formula  space group  system  theory  result
Ni6InGaN  F-43m  -  DFT (PBEsol)  volume 11 Å³/atom
titanium ruthenium silicide (TiRu₅Si₄)  P4/mmm  (110)-oriented surface, 4.2 Å film  DFT (PBEsol)  density of electronic states g(E) within roughly 0.2 eV on either side of the Fermi level 0.864 states/eV per atom
bismuth vanadium oxide (Bi₄V₂O₁₁)  P1̄  antimony at the bismuth position (Sb_Bi) (site 1 of 2), 1 in 8  HSE06 hybrid DFT  unit-cell parameter a 5.692 Å; b 5.738 Å; c 8.277 Å; average distance from the dopant site to its 7 nearest neighbors 2.499 Å; lattice volume change on a per-atom basis -0.993 %
Ti5Ru8Al3  P2/m  -  r2SCAN+rVV10  density of electronic states g(E) within roughly 0.4 eV on either side of the Fermi level 0.411 states/eV per atom
tin germanide (SnGe₁₁)  C222  neutral germanium monovacancy (V_Ge) (site 1 of 5), 24-atom cell  r2SCAN meta-GGA  density of electronic states g(E) within roughly 0.4 eV on either side of the Fermi level 0.185 states/eV per atom
Cd₄SSe₂Te  Amm2  oxygen at the sulfur position (O_S), 1 in 4  r2SCAN+rVV10  calculated energy gap between occupied and unoccupied states 0.125 eV
Hf-V-Ga compound HfV₂Ga₄  I4/mmm  neutral gallium monovacancy (v_Ga), 28-atom cell, from the pure elements  MACE-MPA-0 (machine-learned potential)  defect formation energy 1.8 eV
Al5P2AsSb2  Cm  neutral P-on-Al antisite (next to 1 P and 3 Sb), 30-atom cell  SCAN+rVV10  cell spin magnetic moment 0.000 Bohr magnetons; maximum atom-resolved spin moment 0.000 Bohr magnetons
barium gallium tin antimonide (BaGaSnSb₃)  P2₁/m  -  DFT (PBEsol)  density of electronic states g(E) within roughly 0.4 eV on either side of the Fermi level 0.255 states/eV per atom
Co-Cu-Al compound Co₂CuAl₂  I4/mmm  -  DFT (PBEsol)  density of electronic states g(E) within roughly 0.4 eV on either side of the Fermi level 0.739 states/eV per atom; spin polarization around the Fermi energy -51.98 %; maximum atom-resolved spin moment 1.208 Bohr magnetons
CrIr2Zn  P4/mmm  neutral Zn-on-Cr antisite, 32-atom cell  GAM  density of electronic states g(E) within roughly 0.4 eV on either side of the Fermi level 0.780 states/eV per atom
strontium hafnium telluride (Sr₂HfTe₄)  Pbam  (010)-oriented surface, 19.7 Å film  HSE06 hybrid DFT  surface formation energy 0.5 J/m^2